Simulation summary

Formula & Symmetry & System & Theory & Bulk modulus [GPa] \\
\hline
AlBP2 & R3m & +1.6% uniaxial strain along [0001] & DFT-PBEsol & 103 \\